- clean ruthenium (0001) surface, reaction [C3H4F3S]* + Ru(EtCp)2 → EtCp* + [C3H4F3S]Ru(EtCp) (Ru(EtCp)2 = bis(ethylcyclopentadienyl)ruthenium) at a full inhibitor layer of CF3C2H4SH (bound by CF3C2H4SH → C3H4SF3* + ½ H2; 5.7 per nm²), less one molecule per cell,, 1.57 nm² cell, gas at 10 Pa: transition-state theory on rev-vdW-DF2//r2SCAN+rVV10 (remark: not checked against measurements; an inhibitor lifts off the surface, over an unknown barrier; from a constrained structure, not a true saddle; includes a rearrangement of the surface; the final products' energy is unknown; the reference layer relaxed to a lower form; the top may be a constrained point on the way into the layer; with estimated vibrations) log10(net TOF / s⁻¹) at 150 °C, without competing reactions -43.3, log10(net TOF / s⁻¹) at 250 °C, without competing reactions -35.3, log10(net TOF / s⁻¹) at 350 °C, without competing reactions -29.9
- pristine TiN(100), reaction [C3H4F3S]* + MoCl5 → Cl* + [C3H4F3S]MoCl4 at a full inhibitor layer of CF3C2H4SH (bound by CF3C2H4SH → C3H4SF3* + ½ H2; 5.6 per nm²), less one molecule per cell,, 1.78 nm² cell, gas at 10 Pa: transition-state theory on r2SCAN+rVV10 (remark: not checked against measurements; from a constrained structure, not a true saddle; in the adsorbed product the ligand only bridges to the surface; its electronic state is in doubt; other bonds change too; the top may be a constrained point on the way into the layer; with estimated vibrations) log10(net TOF / s⁻¹) at 250 °C, without competing reactions -7.4, log10(net TOF / s⁻¹) at 400 °C, without competing reactions -6.2, log10(net TOF / s⁻¹) at 550 °C, without competing reactions -5.4
- amorphous HfO2 with 6.7 OH per nm², reaction O-H* + HfCl4 → O-HfCl3* + HCl at a full inhibitor layer of methanethiol (bound by MeSH + OH* → CH3S* + H2O; 3.3 per nm²), less one molecule per cell,, 1.19 nm² cell, gas at 10 Pa: transition-state theory on ωB97M-V//r2SCAN+rVV10 (remark: not checked against measurements; from a constrained structure, not a true saddle; one patch of a glass that a learned potential made; with estimated vibrations) log10(net TOF / s⁻¹) at 150 °C, without competing reactions -0.5, log10(net TOF / s⁻¹) at 250 °C, without competing reactions 2.0, log10(net TOF / s⁻¹) at 350 °C, without competing reactions 3.5
- clean molybdenum (110) surface, reaction MoF6 → MoF4* + F* + F* at a full inhibitor layer of butanal (bound by butanal → C4H7O* + ½ H2; 5.9 per nm²), less one molecule per cell,, 1.54 nm² cell, gas at 10 Pa: transition-state theory on rev-vdW-DF2//r2SCAN+rVV10 (remark: not checked against measurements; from a constrained structure, not a true saddle; the adsorbed precursor is ionized, so this holds only at about one per cell; the inhibitors move aside, over an unknown barrier; the rate leaves out the wait in a deeper state, so may be far too fast; the top may be a constrained point on the way into the layer; with estimated vibrations) log10(net TOF / s⁻¹) at 250 °C, without competing reactions 4.2, log10(net TOF / s⁻¹) at 400 °C, without competing reactions 3.1, log10(net TOF / s⁻¹) at 550 °C, without competing reactions 0.4
- amorphous SiO<sub>2</sub> at 4.1 OH·nm⁻² bearing the O-Co(CO)<sub>2</sub>* species left when CoCp(CO)2 reacts with O-H* and gives off C5H6, reaction Co(CO)2* + H2 → CoH(CO)2* + H* (with that H on an atom that held the fragment), 1.45 nm² cell, gas at 10 Pa: transition-state theory on HSE06-D3(BJ)//r2SCAN+rVV10 (remark: not checked against measurements; a higher saddle may lie on the way; a lower path may exist; one patch of a glass that a learned potential made; other bonds change too; the precursor's own reaction is doubtful; the product can fall back, so it assumes a further step that takes 1 s; the slab has a lower form; with estimated vibrations) log10(net TOF / s⁻¹) at 150 °C, without competing reactions -13.4, log10(net TOF / s⁻¹) at 250 °C, without competing reactions -12.8, log10(net TOF / s⁻¹) at 350 °C, without competing reactions -12.4, log10(net TOF / s⁻¹) at 450 °C, without competing reactions -12.1
- bare Cu(111), reaction AlH3(NMe3) → AlH3* + NMe3* (AlH3(NMe3) = trihydrido(trimethylamine)aluminium) at a full inhibitor layer of aniline (bound by aniline → C6H6N* + ½ H2; 5.4 per nm²), 1.48 nm² cell, gas at 10 Pa: transition-state theory on optB88-vdW//r2SCAN+rVV10 (remark: not checked against measurements; a surface atom is drawn up, over an unknown barrier; an inhibitor lifts off the surface, over an unknown barrier; from a constrained structure, not a true saddle; includes a rearrangement of the surface; other bonds change too; the final products' energy is unknown; with estimated vibrations) log10(net TOF / s⁻¹) at 150 °C, without competing reactions -19.8, log10(net TOF / s⁻¹) at 250 °C, without competing reactions -16.0, log10(net TOF / s⁻¹) at 350 °C, without competing reactions -13.4
- bare W(110), reaction Hf(NMe2)4 → C8H23HfN4* + H* (by C-H scission; Hf(NMe2)4 = tetrakis(dimethylamido)hafnium) at a full inhibitor layer of phenylphosphonic acid (bound by PhPO3H2 → PC6H6O3* + ½ H2; 2.0 per nm²), 1.48 nm² cell, gas at 10 Pa: transition-state theory on r2SCAN+rVV10 (remark: not checked against measurements; an unconfirmed saddle; assumes that the H is carried off; other bonds change too; the true top may be higher; with estimated vibrations) log10(net TOF / s⁻¹) at 150 °C, without competing reactions 4.1, log10(net TOF / s⁻¹) at 250 °C, without competing reactions 4.0, log10(net TOF / s⁻¹) at 350 °C, without competing reactions 3.0
- CoSi<sub>2</sub>(111) (bare, Si-Co-Si termination), reaction C4H9S* → C4H9* + S* at a full inhibitor layer of butanethiol (bound by BuSH → C4H9S* + H*; 3.6 per nm²), 1.10 nm² cell: transition-state theory on rev-vdW-DF2//r2SCAN+rVV10 (remark: r2SCAN+rVV10 missed its lab check on layers' densities and losses; the loss may only thin the layer; the products may lie far above their lowest places; with estimated vibrations) log10(net TOF / s⁻¹) at 150 °C, without competing reactions -2.6, log10(net TOF / s⁻¹) at 250 °C, without competing reactions 0.5, log10(net TOF / s⁻¹) at 350 °C, without competing reactions 2.6, log10(net TOF / s⁻¹) at 450 °C, without competing reactions 4.1
- amorphous MoO<sub>3</sub> (OH coverage 4.1 nm⁻²) as native molybdenum oxide, functionalized via O-H* + MoOF<sub>4</sub> → O-MoOF<sub>3</sub>* + HF, reaction MoOF3* + H2 → MoHF3(OH)*, 1.46 nm² cell, gas at 10 Pa: transition-state theory on rev-vdW-DF2//r2SCAN+rVV10 (remark: not checked against measurements; from a constrained structure, not a true saddle; one patch of a glass that a learned potential made; the precursor's own reaction is doubtful; the product can fall back, so it assumes a further step that takes 1 s; with estimated vibrations) log10(net TOF / s⁻¹) at 150 °C, without competing reactions -23.6, log10(net TOF / s⁻¹) at 250 °C, without competing reactions -21.0, log10(net TOF / s⁻¹) at 350 °C, without competing reactions -19.3, log10(net TOF / s⁻¹) at 450 °C, without competing reactions -18.0
- bare Pt(111), reaction C2H3O2* + H2 → AcOH + H* at a full inhibitor layer of acetic acid (bound by AcOH → C2H3O2* + ½ H2; 7.2 per nm²), 1.67 nm² cell, gas at 10 Pa: transition-state theory on rev-vdW-DF2//r2SCAN+rVV10 (remark: r2SCAN+rVV10 missed its lab check on layers' densities and losses; a bond of the adsorbed molecule is much longer than in the gas) log10(net TOF / s⁻¹) at 150 °C, without competing reactions 0.0, log10(net TOF / s⁻¹) at 250 °C, without competing reactions 0.6, log10(net TOF / s⁻¹) at 350 °C, without competing reactions 1.0, log10(net TOF / s⁻¹) at 450 °C, without competing reactions 1.2
- native cobalt oxide, modelled as wurtzite CoO(0001) with 5.7 bridging OH/nm², reaction O-H* + Mo(NtBu)2(NMe2)2 → O-Mo(NtBu)2(NMe2)* + HNMe2 (Mo(NtBu)2(NMe2)2 = bis(tert-butylimido)bis(dimethylamido)molybdenum), 1.40 nm² cell, gas at 10 Pa: transition-state theory on rev-vdW-DF2//r2SCAN+rVV10 (remark: this method missed its lab check on sticking probabilities; this method nearly closes the oxide's gap) log10(net TOF / s⁻¹) at 150 °C, without competing reactions 4.2, log10(net TOF / s⁻¹) at 250 °C, without competing reactions 4.1, log10(net TOF / s⁻¹) at 350 °C, without competing reactions 3.3, log10(net TOF / s⁻¹) at 450 °C, without competing reactions 2.0
- a-Si<sub>3</sub>N<sub>4</sub> with an areal density of 4.3 per nm² for NH<sub>2</sub> and 4.3 per nm² for NH, reaction [C2H4S2]H* + Ru(EtCp)2 → [C2H4S2]Ru(EtCp)* + EtCpH (Ru(EtCp)2 = bis(ethylcyclopentadienyl)ruthenium) at a full inhibitor layer of 1,2-ethanedithiol (bound by ethanedithiol + NH2* → C2H5S2* + NH3; 3.4 per nm²), less one molecule per cell,, 1.16 nm² cell, gas at 10 Pa: transition-state theory on r2SCAN+rVV10 (remark: not checked against measurements; a lower path may exist; its edge-sharing tetrahedra may be unusually reactive; one patch of a glass that a learned potential made; the product can fall back, so it assumes a further step that takes 1 s; the reference layer relaxed to a lower form; the slab has a lower form; with estimated vibrations) log10(net TOF / s⁻¹) at 150 °C, without competing reactions -11.9, log10(net TOF / s⁻¹) at 250 °C, without competing reactions -12.3, log10(net TOF / s⁻¹) at 350 °C, without competing reactions -10.4
- rutile SnO<sub>2</sub>(110), hydroxylated (terminal OH: 4.7 nm⁻², bridging OH: 4.7 nm⁻²), reaction O-H* + HfCp(NMe2)3 → O-Hf(C5H5)(NMe2)2* + HNMe2 (HfCp(NMe2)3 = (cyclopentadienyl)tris(dimethylamido)hafnium), 1.29 nm² cell, gas at 10 Pa: transition-state theory on optB88-vdW//r2SCAN+rVV10 (remark: r2SCAN+rVV10 missed its lab check on sticking probabilities; an electron probably moves on adsorption; an upper limit; no saddle was found; sensitive to the slab's thickness) log10(net TOF / s⁻¹) at 150 °C, without competing reactions 4.1, log10(net TOF / s⁻¹) at 250 °C, without competing reactions 4.1, log10(net TOF / s⁻¹) at 350 °C, without competing reactions 4.0, log10(net TOF / s⁻¹) at 450 °C, without competing reactions 4.0
- Cu<sub>2</sub>O(100) with 5.6×10¹⁴ cm⁻² bridging OH (copper native oxide model), reaction O-H* + MoO2(acac)2 → O-MoO(OH)(acac)2* (MoO2(acac)2 = bis(acetylacetonato)dioxomolybdenum), 1.43 nm² cell, gas at 10 Pa: transition-state theory on rev-vdW-DF2//r2SCAN+rVV10 (remark: this method missed its lab check on sticking probabilities; a higher saddle may lie on the way; an unconfirmed saddle; crowded by its periodic images; from a constrained structure, not a true saddle; the product can fall back, so it assumes a further step that takes 1 s; with estimated vibrations) log10(net TOF / s⁻¹) at 150 °C, without competing reactions -3.4, log10(net TOF / s⁻¹) at 250 °C, without competing reactions -5.8, log10(net TOF / s⁻¹) at 350 °C, without competing reactions -7.6, log10(net TOF / s⁻¹) at 450 °C, without competing reactions -8.8
- amorphous InGaZnO<sub>4</sub> with 6.9 OH/nm², reaction Ru(dmbd)(CO)3 → RuC9H10O3* (in which its C bonds to the surface's O; Ru(dmbd)(CO)3 = tricarbonyl(2,3-dimethylbutadiene)ruthenium), 1.16 nm² cell, gas at 10 Pa: transition-state theory on r2SCAN+rVV10 (remark: this method missed its lab check on sticking probabilities; one patch of a glass that a learned potential made; the product can fall back, so it assumes a further step that takes 1 s; the slab has a lower form; with estimated vibrations) log10(net TOF / s⁻¹) at 150 °C, without competing reactions -8.2, log10(net TOF / s⁻¹) at 250 °C, without competing reactions -9.6, log10(net TOF / s⁻¹) at 350 °C, without competing reactions -10.5, log10(net TOF / s⁻¹) at 450 °C, without competing reactions -11.2
- Si<sub>0.5</sub>Ge<sub>0.5</sub>(100)-(2×1) slab with one H adsorbed on each atom of the surface dimers, reaction MoOCl4 → MoOCl3* + Cl* (opening one of the surface's Si-Ge bonds), 1.22 nm² cell, gas at 10 Pa: transition-state theory on optB88-vdW//r2SCAN+rVV10 (remark: r2SCAN+rVV10 missed its lab check on sticking probabilities; a lower path may exist; a spin crossing wasn't calculated; a structure isn't fully relaxed; an electron probably moves on adsorption; its electronic state is in doubt; one random arrangement of the alloy; other bonds change too; the product can fall back, so it assumes a further step that takes 1 s; with estimated vibrations) log10(net TOF / s⁻¹) at 150 °C, without competing reactions -3.9, log10(net TOF / s⁻¹) at 250 °C, without competing reactions -5.8, log10(net TOF / s⁻¹) at 350 °C, without competing reactions -7.1, log10(net TOF / s⁻¹) at 450 °C, without competing reactions -8.0